We ran HSE06+D3(BJ) on a neutral V interstitial in NbVI6 (space group P-31m) (24-atom cell) (remark: doubtful) and found that its calculated largest gap near E_F is 0.691 eV.
When intermetallic Ti3Mn5 (space group Im-3m, cubic) is calculated with optB88-vdW, the density of electronic states g(E) within roughly 0.4 eV on either side of the Fermi level is 0.967 states/eV per atom.
When the point defect Nb_Zr in Zr2Si (zirconium silicide) (space group I4/mcm, tetragonal) (substituted fraction x = 1/16) is calculated with HSE06 hybrid DFT, the density of electronic states g(E) within roughly 0.4 eV on either side of the Fermi level is 0.363 states/eV per atom.
We ran DFT (PBEsol) on MgZr3Pt2PdAl2 (110) (space group Amm2, orthorhombic) (film thickness 5.2 Å) and found that its surface energy per unit area is 1.92 J/m².
When intermetallic MgIn4Ga4 (001) (space group I4/mmm, tetragonal) (film thickness 9.4 Å) is calculated with HSE06 hybrid DFT, the work function Φ is 3.94 eV.
When a (10-10) surface slab of Fe2Ge (iron germanide) (≈11 Å thick, Fe → Pt substitution at the outermost Fe sites) is calculated with DFT (PBEsol), the work function Φ is 5.01 eV.
When the point defect Hg_Ga in ScAg2GaS4 (scandium silver gallium sulfide) (space group I-4, tetragonal) (substituted fraction x = 1/5) is calculated with DFT (PBEsol), the calculated largest gap near E_F is 1.663 eV and the calculated occupied-unoccupied gap is 0.000 eV.
We ran r²SCAN+SOC on a neutral Zn vacancy (13-fold site) in HfPdZn4 (space group P4/mmm) (24-atom cell) and found that its density of electronic states g(E) within roughly 0.4 eV on either side of the Fermi level is 0.479 states/eV per atom.